First-principles data

HfZr2S6 [P-3m1], +0.75% shear strain between [1-100] and [11-20]; rev-vdW-DF2 (remark: doubtful); electron effective mass m*: 0.59 m_0